HSEsol run on Hf3Mn2Pd (space group P4/mmm) finished: density of states within about 0.2 eV of the Fermi energy = 0.171 states/eV per atom
HSE06 run on monoclinic Hf₂Ti₂CrN₄ (space group Cm, No. 8) finished: density of states within about 0.4 eV of the Fermi energy = 0.303 states/eV per atom, electron spin polarization in an energy window around EF = -17.78 %, highest spin magnetic moment among all atomic sites = 2.557 μB
HSE06 run on (101) tetragonal BaLa₂O₂ surface (space group I4/mmm, No. 139), 4.1 Å slab (remark: doubtful: this k-mesh is coarse for a metal) finished: electron affinity = 1.96 eV
HSE06 run on monoclinic Sc₃AsTe₃ (space group P2₁/m, No. 11) finished: density of states within about 0.4 eV of the Fermi energy = 0.095 states/eV per atom
PET-OMat-S (machine-learned potential) run on trigonal Pt₂AuZn₇ (space group P3m1, No. 156), Co incorporated on the Pt sublattice (Co_Pt) (8-fold site), 1/6 substitution finished: ΔE_sub = 1.99 eV
PET-OMat-S (machine-learned potential) run on Ta₃AlC₂ MAX phase, Na incorporated on the Ta sublattice (Na_Ta) (3-fold site), 1/24 substitution finished: ΔE_sub = 2.95 eV
r2SCAN run on monoclinic Sc₄SbTeSeS (space group P2/m, No. 10) finished: formation energy = -1.60 eV/atom
r2SCAN run on La₂Ru₂Ga₂C, (100)-oriented film, ~13 Å thick, indexed on the ordered crystal's axes finished: work function = 3.64 eV
HSE06 run on Cs4CrSe3S (space group Cm) finished: mean shortest distance from Se to any other atom = 2.348 Å, mean shortest distance from S to any other atom = 2.177 Å
HSE06 run on GeSi11C2 (space group R3m), P substituting for C (site 1 of 2), 1 in 6 finished: density of states within about 0.4 eV of the Fermi energy = 0.086 states/eV per atom
r2SCAN run on Cd3SeTe2 (space group Cc), P substituting for Se, 1 in 6 finished: calculated max. energy gap near EF = 1.057 eV, calculated ε(lowest unoccupied) − ε(highest occupied) = 0.000 eV
r2SCAN run on (101̄0) hexagonal Sc₃GaO surface (space group P6₃/mmc, No. 194), 21.0 Å slab finished: density of states within about 0.2 eV of the Fermi energy = 0.967 states/eV per atom
r2SCAN run on cubic RuPd₇ (space group Fm3̄m, No. 225), neutral interstitial O atom (Oᵢ), 32-atom supercell finished: max. displacement of host atoms = 0.457 Å
r2SCAN run on tetragonal ThSiSe (space group I4/mmm, No. 139), neutral Se vacancy defect (Vac_Se), 30-atom supercell finished: density of states within about 0.4 eV of the Fermi energy = 0.267 states/eV per atom
PBEsol+DMFT run on Fe2Ir3 (space group R-3m) finished: maximum dynamically screened moment of a d shell in the paramagnetic state = 1.931 μB, largest instantaneous d-shell magnetic moment = 2.474 μB, quasiparticle mass enhancement = 3.306
r2SCAN run on rhombohedral cadmium cyanamide (CdCN₂) (space group R3̄m, No. 166), (112̄0)-oriented surface, 8.8 Å slab finished: VBM depth below vacuum = 5.10 eV
HSE06 run on (100) monoclinic VPd₂NiGe₂ surface (space group P2₁/m, No. 11), 12.4 Å slab finished: density of states within about 0.2 eV of the Fermi energy = 0.433 states/eV per atom
HSE06 run on (010) triclinic CsGeTaS₅ surface (space group P1̄, No. 2), 13.2 Å slab finished: calculated smallest direct gap = 2.092 eV
r2SCAN run on (100) orthorhombic yttrium nickelate perovskite surface, 11.0 Å slab finished: work function = 5.66 eV
r2SCAN run on (101̄0) trigonal Mg₂MnPd₃ surface (space group P3̄m1, No. 164), 3.8 Å slab (remark: not the ground state; doubtful: the result may have an error that comes from the set-up or the analysis) finished: highest spin magnetic moment among all atomic sites = 4.398 μB
MACE-MPA-0 (machine-learned potential) run on orthorhombic In₅Ge (space group Cmmm, No. 65) finished: formation energy = 0.07 eV/atom
PBEsol run on cubic MnCo₂Zn (space group Fm3̄m, No. 225) finished: calculated bandgap energy = 0.00 eV
PBEsol run on Hf2WIrO8 (space group Cmm2), neutral Hf vacancy (site 1 of 2), 24-atom cell finished: density of states within about 0.4 eV of the Fermi energy = 0.379 states/eV per atom
PBEsol run on orthorhombic PdPtCuAl (space group Fmmm, No. 69) finished: formation energy = -0.66 eV/atom
rev-vdW-DF2 run on Tl2SnF2Br2Cl2 (space group C2/m) finished: formation energy = -1.49 eV/atom
r2SCAN run on Mg4Pd5Au4 (space group C2/m), Hg substituting for Au (site 1 of 2), 25% Hg finished: density of states within about 0.4 eV of the Fermi energy = 0.314 states/eV per atom
HSE06+D3(BJ) run on rhombohedral Hf₂TaSe₆ (space group R3̄, No. 148), atomically thin sheet, number of layers: 3 finished: density of states within about 0.2 eV of the Fermi energy = 0.342 states/eV per atom
HSE06 run on (101) tetragonal BaGd₂PdO₅ surface (space group P4/mbm, No. 127), 6.5 Å slab finished: calculated bandgap energy = 2.33 eV
WC run on triclinic Sr₄Ni₄SbAs₃N₂ (space group P1, No. 1) (remark: doubtful: it includes the strain energy of another functional's geometry) finished: mixing energy relative to Sr₂Ni₂As₂N and Sr₂Ni₂Sb₂N in the C2/m structure = 10.98 meV atom⁻¹
vdW-DF2 run on L21 FeCo₂Ge finished: density of states within about 0.4 eV of the Fermi energy = 1.202 states/eV per atom, electron spin polarization in an energy window around EF = -64.49 %, highest spin magnetic moment among all atomic sites = 2.836 μB
LDA run on (010) monoclinic MgHgZnTe₃ surface (space group Cm, No. 8), 8.9 Å slab finished: VBM depth below vacuum = 5.54 eV
r2SCAN run on orthorhombic SrCaGeS₄ (space group Fdd2, No. 43) finished: volume per atom = 26.3 Å3/atom